## WTeS6 [P4/mmm]
PBE results
remark: doubtful: it includes the strain energy of another functional's geometry
enthalpy of formation: 0.43 eV per atom